Mg migration along the Σ9 (221)[1-10] symmetrical tilt grain boundary in fcc Al / r²SCAN (remark: this method missed its lab check; may depend on the cell's width) / E_m of the substitutional Mg–Al vacancy pair along [1-10]: 0.73 eV